First-principles data

Ta6O13 (space group C2/m, no. 12) by HSE06 hybrid DFT -> calculated electronic band gap E_g with SOC included 0.00 eV
Ni5Al (space group P-62m, no. 189) by r2SCAN meta-GGA -> spectral width of the hyperbolic regime 0.00 eV, interband ε_2 averaged over 800–2500 nm 41
Sc2CoAuGa4 (space group Amm2) by r2SCAN meta-GGA -> average net Bader charge per Sc atom 1.57 e, average net Bader charge per Co atom -0.83 e, average net Bader charge per Au atom -1.56 e, average net Bader charge per Ga atom -0.19 e
Mg4IrPd3 (space group P4/mmm, no. 123) by r2SCAN meta-GGA -> optical dielectric constant (real part, 633 nm) -11, ε_2 at 633 nm 16
AcSF (space group P4/nmm, no. 129) by r2SCAN shifted to the HSE06 gap -> lowest photon energy with direct absorption coefficient α_dir ≥ 1 μm⁻¹ 3.90 eV, calculated absorption edge offset above E_g 0.99 eV, lowest photon energy with direct absorption coefficient α_dir ≥ 10 μm⁻¹ 5.61 eV, 589 nm absorption coefficient due to k-conserving transitions 0.00 per μm, ideal solar conversion efficiency of a 0.5 micron thick PV cell without phonon-assisted absorption 0.7 %
Yb2CdSb2 (space group Cmc2_1, no. 36) by HSE06 hybrid DFT -> calculated electronic band gap E_g with SOC included 0.00 eV
LaBi2TaO7 (space group Imma, no. 74) by r2SCAN shifted to the HSE06 gap + spin-orbit coupling -> long-wavelength refractive index 2.41, high-frequency dielectric constant 5.80, refractive index at a wavelength of 589 nm 2.56, optical anisotropy Δn in the long-wavelength limit 0.052, birefringence at 589 nm 0.089, lowest photon energy with direct absorption coefficient α_dir ≥ 1 μm⁻¹ 2.54 eV
NiCo16FeS16 (space group P4/mmm, no. 123) by r2SCAN meta-GGA -> mean Ni Bader volume 10.6 Å3, mean Co Bader volume 10.4 Å3, mean Fe Bader volume 9.9 Å3, mean S Bader volume 17.2 Å3